compound  symmetry  functional  result
Ir6CoCr5  Immm  DFT-r2SCAN  electric field gradient V_zz at Co 1.45 ×10²¹ V/m²; cobalt electric field gradient (EFG) asymmetry parameter 0.87; magnitude of e²qQ/h at the Co site 14.8 MHz; highest Co NQR frequency 2.91 MHz
monoclinic MnSO3·3H2O  -  r2SCAN+U+rVV10  electric field gradient V_zz at Mn -2.33 ×10²¹ V/m²; manganese electric field gradient (EFG) asymmetry parameter 0.47; magnitude of e²qQ/h at the Mn site 18.6 MHz; highest Mn NQR frequency 5.36 MHz; electric field gradient V_zz at S -20.8 ×10²¹ V/m²; sulfur electric field gradient (EFG) asymmetry parameter 0.04
BiNi3La3  P63/m  DFT-r2SCAN  electric field gradient V_zz at La 8.43 ×10²¹ V/m²; lanthanum electric field gradient (EFG) asymmetry parameter 0.98; magnitude of e²qQ/h at the La site 42.0 MHz; highest La NQR frequency 8.06 MHz; electric field gradient V_zz at Ni -2.88 ×10²¹ V/m²; nickel electric field gradient (EFG) asymmetry parameter 0.47
MnGdCsTe3  Cmcm  r2SCAN+rVV10  electric field gradient V_zz at Cs 3.31 ×10²¹ V/m²; cesium electric field gradient (EFG) asymmetry parameter 0.37; magnitude of e²qQ/h at the Cs site 0.275 MHz; highest Cs NQR frequency 0.058 MHz; electric field gradient V_zz at Gd 4.85 ×10²¹ V/m²; gadolinium electric field gradient (EFG) asymmetry parameter 0.06